| compound | symmetry | case | theory | remark | result |
|---|---|---|---|---|---|
| Sr2AsCl | #166 | (0001) plane strained biaxially by +1% | DFT (r2SCAN) | - | unit cell dimension a 4.558 Å; c-axis length 21.09 Å; mass density 3.749 g/cm^3; mean nearest-neighbor separation 3.117 Å; minimum first-shell distance around Sr 3.066 Å; longest Sr bond length in the first coordination shell 3.271 Å |
| PtS | #84 | uniaxially strained by -4.5% along [110] | DFT-PBEsol | without LO-TO splitting | highest Γ-point phonon frequency 448 1/cm |